Within PET-OMAD-S (machine-learned potential), 312 MAX phase C2GeTi3 (+1.6% biaxial strain parallel to (0001), zero out-of-plane strain) is found to have a strain energy Es of 7.889 meV per atom and a mean in-plane stress σ∥ (positive = tensile) of 6.366 GPa.
MgS3Ti (#1) ([100]–[010] shear strain: +1.5%) was studied in r²SCAN, where its strain energy Es equals 0.422 meV per atom and its shear stress σs equals 0.431 GPa.
Within PBE, Cr3P (#82) (under biaxial strain of +1% in the (001) plane) (remark: doubtful) is found to have a strain energy Es of 3.110 meV per atom and a mean in-plane stress σ∥ (positive = tensile) of 4.118 GPa.
wolframite-type magnesium tungstate (#13) (-3% biaxial strain parallel to (010), zero out-of-plane strain) was studied in MACE-MPA-0+D3(BJ) (machine-learned potential), where its strain energy Es equals 22.70 meV per atom and its mean in-plane stress σ∥ (positive = tensile) equals -11.63 GPa.